Computed values

Calculations on the (010) surface of B3NPAs in Cm (8.9 Å film) with r²SCAN yield a CBM depth below vacuum of 4.2 eV. With HSE, we obtain for the (001) surface of Ti5WRu6 in Immm (19.4 Å film) (remark: doubtful: it includes the strain energy of another functional's geometry) a surface formation energy of 2.6 J/m^2.